[PBEsol] LiPdAu3C6N6 [P312] (remark: doubtful: the average over energy may be far from the value at the Fermi level itself, and can even change the other way): N(E) within ~0.4 eV of EF = 0.332 states/eV per atom
[r²SCAN] WNi2 [I4/mmm]: cell volume per atom = 12.2 Å³/atom
[MS-PBEl] Sc6S2Se2Te5 [C2/m], at 1.5 GPa: calculated minimum direct band gap = 0.832 eV
[r²SCAN] Zr3NbTi2Ge4 [Amm2], +1.6% biaxial strain in the (100) plane: distance from Nb to its farthest first-shell neighbor = 2.779 Å, lattice strain Δd/d0 of the (100) planes = -1.418 %
[LDA] PbSnTe2 [P4/mmm] (remark: doubtful: the gap is so narrow that the bands may be crossed or inverted): calculated band gap Eg = 0.06 eV
[MVS] In3Ga2P4As [I-4m2]: hole eff. mass (directional harmonic avg.) = 0.254 m_e
[LDA] TiVO4 [Pmc21], lattice parameters set to NbVO4 values: magnetic moment per atom = 0.17 Bohr magnetons per atom
[r²SCAN] Cu2PbSeS2 [Cc] (remark: without LO-TO splitting): highest optical phonon frequency at Γ = 288 cm^-1